DFT results

## bare Rh(111), W atom (in C4O4W; bonded to 4 C, and to 3 Rh of the surface) of reacted W(CO)6 (split into C4O4W (on Rh) and 2 × CO (on Rh)), coverage 1.01 per nm²
r2SCAN+rVV10 results
remark: other products may be lower
minimum bond distance r_min(W–C): 2.01 Å
maximum W–C bond length: 2.08 Å
shortest adsorbate–surface W–Rh distance: 2.45 Å
d_max(W–Rh) to the surface: 3.15 Å
z − z(top heavy atom of the adsorbate-free surface): 2.1 Å

## pristine RuAl (110) facet, W atom (bonded to 6 C, and to 2 Al of the surface) of intact adsorbed W(CO)6, surface coverage 1.00 nm⁻²
r2SCAN+rVV10 results
remark: at best metastable, as a reacted form is lower
minimum bond distance r_min(W–C): 2.00 Å
maximum W–C bond length: 2.29 Å
shortest adsorbate–surface W–Al distance: 2.82 Å
d_max(W–Al) to the surface: 2.86 Å
z − z(top heavy atom of the adsorbate-free surface): 2.3 Å